{"formula": "ordered Sn0.5Si0.5S2", "sg": "P2", "xc": "PBE+D3(BJ)", "remark": "doubtful", "me* [m₀]": 0.68}